Calculated properties

At the AM05 level, tetragonal N$_{3}$Ti$_{2}$Y (I4/mmm) (remark: doubtful: it includes the strain energy of another functional's geometry) shows a formation energy from the elements of -1.9 eV per atom.
At the DFT-LDA level, tetragonal CoNi$_{2}$PtW$_{2}$ (P4mm) shows a formation energy from the elements of 0.0 eV per atom.
At the PET-MAD-S 1.6 (machine-learned potential) level, cubic RuTaW$_{2}$ (Fm-3m) shows a formation energy from the elements of 0.1 eV per atom.
According to GGA-PBEsol, trigonal Li$_{7}$Ni$_{2}$ (P-31m) has a formation energy from the elements of 0.1 eV per atom.
At the HSE level, tetragonal PbSc$_{2}$ (P4/nmm) (remark: doubtful: it includes the strain energy of another functional's geometry) shows a formation energy from the elements of -0.5 eV per atom.
According to r2SCAN+D3(BJ)-ATM, trigonal Al$_{2}$B$_{5}$N$_{8}$Sc (P3m1) has a formation energy from the elements of -0.5 eV per atom.
At the PET-OMat-S (machine-learned potential) level, tetragonal CrPd$_{6}$Pt (P4/mmm) shows a formation energy from the elements of -0.1 eV per atom.
According to MACE-MPA-0 (machine-learned potential), orthorhombic MoNiPtV (Pmmm) has a formation energy from the elements of -0.3 eV per atom.
According to revTPSS, Sc6Ga2N (Fm-3m) (remark: doubtful: it includes the strain energy of another functional's geometry) has a formation energy from the elements of -0.8 eV per atom.
According to r²SCAN, M'-type LuO$_{4}$Ta has a formation energy from the elements of -3.6 eV per atom.
According to HSE, orthorhombic Cr$_{2}$N$_{5}$Nb$_{2}$V (Imm2) (remark: doubtful: it includes the strain energy of another functional's geometry) has a formation energy from the elements of -0.9 eV per atom.
At the r²SCAN level, rhombohedral Al$_{7}$P$_{4}$Sb$_{3}$ (R3) shows a formation energy from the elements of -0.5 eV per atom.